Q: What does DFT-r2SCAN give for SnCo4U (No. 216) (uniaxial ε_[111] = +1.5%, ε⊥ = 0)?
A: The electronic DOS in a window of about ±0.2 eV centered on the Fermi energy is 1.106 states/eV per atom, the E_strain is 2.866 meV atom⁻¹ and the uniaxial stress (tension positive) is 4.318 GPa.

Q: What does DFT (LDA) give for Cu2NiCo3 (No. 99) (+1% (001) biaxial strain, out-of-plane dimension fixed)?
A: The electronic DOS in a window of about ±0.2 eV centered on the Fermi energy is 1.025 states/eV per atom, the spin polarisation in the vicinity of the Fermi level is -64.82 % and the largest on-site spin moment is 1.551 μB.

Task: estimate the vdW-DF2 result for TiSe2 (No. 166).
Answer: electronic DOS in a window of about ±0.2 eV centered on the Fermi energy 0.304 states/eV per atom

Task: estimate the optB86b-vdW result for TaZrSe2Te2 (No. 164).
Answer: electronic DOS in a window of about ±0.2 eV centered on the Fermi energy 0.489 states/eV per atom

Task: estimate the OFR2 result for orthorhombic SnTi3 ((001) plane strained biaxially by -1.5%).
Answer: electronic DOS in a window of about ±0.2 eV centered on the Fermi energy 0.943 states/eV per atom, E_strain 6.763 meV atom⁻¹ and mean in-plane stress σ∥ (positive = tensile) -4.049 GPa

Task: estimate the MN15-L result for NiAs-type AlP (P63/mmc).
Answer: electronic DOS in a window of about ±0.2 eV centered on the Fermi energy 0.080 states/eV per atom

Q: What does DFT (LDA) give for Al4Ag (No. 166) (ε_[1-100] = -1.2%, uniaxial)?
A: The electronic DOS in a window of about ±0.2 eV centered on the Fermi energy is 0.317 states/eV per atom.

Task: estimate the mBEEF result for Al3PtIr2 (No. 123) (same cell size and shape as Co2PtAl3).
Answer: electronic DOS in a window of about ±0.2 eV centered on the Fermi energy 0.190 states/eV per atom

Task: estimate the DFT-r2SCAN result for Hf2LiCl6 (No. 162) (under 1.5 GPa pressure).
Answer: electronic DOS in a window of about ±0.2 eV centered on the Fermi energy 0.772 states/eV per atom

Q: What does WC give for TaW5 (No. 123)?
A: The electronic DOS in a window of about ±0.2 eV centered on the Fermi energy is 0.410 states/eV per atom.

Q: What does DFT-PBEsol give for Nb4VRh5 (P4/mmm) (+1.5% biaxial strain in the (001) plane, other dimensions held)?
A: The electronic DOS in a window of about ±0.2 eV centered on the Fermi energy is 0.931 states/eV per atom and the mean in-plane stress σ∥ (positive = tensile) is 7.418 GPa.

Q: What does DFT-r2SCAN give for MgPtGa (P-62m)?
A: The electronic DOS in a window of about ±0.2 eV centered on the Fermi energy is 0.356 states/eV per atom and the E − E(I4mm) is -100.3 meV atom⁻¹.